First-principles data

formula  space group  system  functional  remark  result
V2Ru3  I4/mmm  -  r2SCAN  -  density of states within about 0.4 eV of the Fermi level 0.796 states/eV per atom
TiNiCu2  -  (001)-oriented film, approximately 10 Å in thickness, {001}-oriented with respect to the parent tetragonal axes  HSE06  -  work function 4.77 eV
La2Zn2AsSbO2  P4mm  substitutional Cd on the Zn site, 1 of 8 replaced  PBEsol  -  substitution energy 0.26 eV
ordered CdS0.25Se0.75  Amm2  -  r2SCANh  -  calculated widest gap near the Fermi level 1.621 eV; calculated gap between filled and empty levels 1.621 eV
Th2Fe17H3  R-3m  substitutional Hf on the Th site, 1 of 4 replaced  PBEsol  -  lattice constant a 8.310 Å; lattice constant c 12.00 Å; mean distance from the doped site to its 3 nearest neighbours 2.291 Å; change in volume per atom -3.522 %
CoI3  R-3  -  r2SCAN+rVV10  -  mean electron mass 2.06 m_e
NaCd2InS4  Cm  -  MS0  -  energy of formation -0.78 eV/atom
Nb2RuPd5  Pbam  neutral antisite Ru on the Nb sublattice, 32-atom host supercell, chemical potentials taken from the elemental phases  MACE-MPA-0 (machine-learned potential)  -  defect formation energy 1.78 eV
Ru5Ni5IrCo  Imm2  -  PBEsol  -  net moment 0.18 μB/atom
CsRbLiSb  P21/m  -  PET-MAD-S 1.6+D3(BJ) (machine-learned potential)  -  volume 39.9 Å³/atom
Nb5WC3  P3m1  neutral native C interstitial, 36-atom host supercell, chemical potentials taken from the elemental phases  SOGGA11  doubtful: it includes the strain energy of another functional's geometry  defect formation energy -1.53 eV
Ti2Nb3N5(010)  C2/m  4.3 Å thick film  HSEsol  -  work function 2.60 eV